Computed values

Compound; Theory; Remark; ρ_KG(300 K) [uOhm cm]
Ti55N19Zr14Y12 glass; r²SCAN; "a learned potential made the glass; some cells are partly ordered"; 237
W60B40 glass; r²SCAN; a learned potential made the glass; 163
amorphous W73Ni27; r²SCAN; "a learned potential made the glass; some cells are partly ordered"; 135
glassy Zr62Si26Ti12; r²SCAN; a learned potential made the glass; 189
glassy Mo60W40; r²SCAN; "a learned potential made the glass; some cells are partly ordered"; 112
Ni52W36N12 glass; r²SCAN; a learned potential made the glass; 162
glassy Zr62Ni21Cu17; r²SCAN; a learned potential made the glass; 162
glassy W56Cu39P5; r²SCAN; "a learned potential made the glass; some cells are partly ordered"; 157
amorphous W70Al30; r²SCAN; "a learned potential made the glass; some cells are partly ordered"; 190
glassy Zr74Ir26; r²SCAN; a learned potential made the glass; 161
Ta66N34 glass; r²SCAN; "a learned potential made the glass; some cells are partly ordered"; 244
amorphous Ni63Zr37; r²SCAN; a learned potential made the glass; 169